Calculated properties

compound, symmetry, system, theory, remark, result, observed
In2CH2, "P-3m1, no. 164", -, PET-MAD-S 1.6 (machine-learned potential), -, C11 113.4 GPa; C12 32.63 GPa; C13 5.10 GPa; C33 11.84 GPa; C44 -1.22 GPa, -
K2Se2Zn, "Ibam, no. 72", on the lattice of K2ZnTe2, PET-OMAD-S (machine-learned potential), -, lowest optical phonon frequency at Γ (imaginary shown as negative) 38.76 1/cm, -
Cd2MgS3, "I-4m2, no. 119", -, DFT (PBEsol), -, theoretical Eg (direct) 1.641 eV, -
PdPtZn8, "P4/m, no. 83", -, DFT (PBEsol), -, electronic density of states near the Fermi level (within about 0.2 eV) 0.208 states/eV per atom, -
B6Sc2W, "P6/mmm, no. 191", -, r2SCAN+rVV10, -, electronic density of states near the Fermi level (within about 0.2 eV) 0.114 states/eV per atom, -
MgPtPd2, P4/mmm, -2% biaxial strain in the (001) plane, vdW-DF-cx, -, lowest optical phonon frequency at Γ (imaginary shown as negative) 125.4 1/cm, -
ZrAuAl, P63/mmc, +1.5% uniaxial strain along [11-20], r2SCAN meta-GGA, without LO-TO splitting, highest Γ-point phonon frequency 327 1/cm, -
B2Cu2SSe2Te, "C2, no. 5", -, r2SCAN meta-GGA, -, average distance between Se and its 2 nearest neighbours 2.107 angstrom; average distance between Te and its 2 nearest neighbours 2.276 angstrom, -
In2SnPb, I-4m2, +2% uniaxial strain along [010], DFT-LDA, -, electronic density of states near the Fermi level (within about 0.2 eV) 0.503 states/eV per atom; uniaxial normal stress (compression negative) 0.281 GPa, -
GeIrNb, "P-6m2, no. 187", -, HSE06 hybrid DFT, -, bulk modulus B 252 GPa, -
HgMgS2, P3m1, -, PET-OMAD-S (machine-learned potential), -, bulk modulus B 57 GPa, -
Ti3Mg2, R-3m, -1.6% biaxial strain in the (0001) plane, EAM (force field), -, lowest optical phonon frequency at Γ (imaginary shown as negative) 169.2 1/cm, -
BeO, I4/m, -, r2SCAN meta-GGA, -, energy relative to zinc blende 95.22 meV atom⁻¹, -
F2K3N4Rb, "Cm, no. 8", at 10 GPa, DFT-LDA, -, electronic density of states near the Fermi level (within about 0.2 eV) 0.331 states/eV per atom, -
ScAlO3, R-3, -, r2SCAN meta-GGA, -, G_VRH 107.1 GPa; Young's modulus E in the Hill approximation 276.0 GPa; C11 385.0 GPa; C12 173.4 GPa; C13 124.6 GPa, "ScAlO3 (perovskite, Pnma): shear modulus = 140 GPa (isotropic aggregate)"
MoS2SeTeW, "Pm, no. 6", -, r2SCAN+rVV10, -, electron effective mass 0.63 m0, -
Hf2MnW3, "R-3m, no. 166", -, HSE06 hybrid DFT, -, bulk modulus B 233 GPa, -
AlB2GaP4, "Pm, no. 6", -0.8% biaxial strain in the (100) plane, DFT (PBEsol), -, theoretical band gap 0.23 eV, -
ordered Sn0.125Si0.875, "Amm2, no. 38", +0.75% uniaxial strain along [001], r2SCAN meta-GGA, -, largest Si–ligand distance in the first coordination shell 2.537 angstrom; mean ε_trans -0.201 %, -
GeMg4O8Si, "P3m1, no. 156", -, DFT-LDA, -, mh* (harmonic average over directions) 3.663 m0, -
C2Na2Pd, "P-3m1, no. 164", -3.6% uniaxial strain along [0001], DFT-LDA, -, E(ε) − E(0) 31.33 meV atom⁻¹; uniaxial normal stress (compression negative) -17.23 GPa, -
FeIrNiV, "P-1, no. 2", -, PBEsol+DMFT, -, maximum dynamically screened moment of a d shell in the paramagnetic state 1.226 μB; largest instantaneous d-electron local moment 2.124 μB; QP mass enhancement 2.238, -
BaHfS3, Cmmm, -, DFT (PBEsol), doubtful, mean clamped-ion dielectric constant 9.223; orientationally averaged refractive index in the long-wavelength limit 3.037, -
BNi2Rh3Ti3, "P-62m, no. 189", -, vdW-DF2, -, formation energy per atom -0.63 eV per atom, -
Ge2TaTi3, "P-3m1, no. 164", -, r2SCAN meta-GGA, -, bulk resistivity at room temperature 47.8 μΩ-cm, -
AuSi2SrZn, "I-4m2, no. 119", -, HSE12s, -, bulk modulus B 81 GPa, -
Al3InN6Sc2, "P-3m1, no. 164", -, HSE06 hybrid DFT, -, C33 534.4 GPa; C44 143.2 GPa; VRH Poisson's ratio 0.229; polycrystalline longitudinal sound velocity 9.344 km/s; S-wave velocity of the polycrystalline material 5.543 km/s; Debye temperature from elastic constants 849.1 K, -
CdPb6STe6, "R3m, no. 160", +1.5% biaxial strain in the (0001) plane, HSE06 hybrid DFT, without LO-TO splitting, highest Γ-point phonon frequency 185 1/cm, -
CaMg, "Cmmm, no. 65", -, SCAN+rVV10, -, electronic density of states near the Fermi level (within about 0.4 eV) 0.785 states/eV per atom, -
ordered AlP0.25Sb0.75, "I-42m, no. 121", -, r2SCAN meta-GGA, -, lowest optical phonon frequency at Γ (imaginary shown as negative) 81.67 1/cm, -
LiMg2, "C2/c, no. 15", -, r2SCAN meta-GGA, -, mean distance d_avg of the 10 nearest atoms from the Li site 3.101 angstrom, -
C4Hf2TaV, "I4/mmm, no. 139", -, DFT (PBEsol), -, theoretical band gap 0.00 eV, -